DFT results

formula	system	functional	remark	initial-state O 1s core-level shift (CLS) from the mean O binding energy in the defect-free film [eV]	ΔEB(O 1s, initial state) with respect to the same site in the defect-free cell [eV]
amorphous InGaZnO4	O atom (neighbours Ga at 1.96 Å (which has 4 O), In at 2.12 Å (5 O), Zn at 2.16 Å (4 O), In at 2.23 Å (5 O); 2.07 Å from the defect) at an O vacancy holding one H (charge -1; as H on metal; the missing O was bonded to 1 In, 2 Ga and 1 Zn; nearest metals Ga at 1.8 Å, Ga at 2.1 Å, In at 2.3 Å, Zn at 2.4 Å and In at 3.7 Å)	r2SCAN meta-GGA	not checked against measurements; a learned potential made the glass; metals trap two of the electrons, and in HSE06 such forms are almost never as stable as charge +1; without the cell's charged background, about 0.2 eV higher per unit of positive charge; with the core hole its sign may differ	0.93	1.15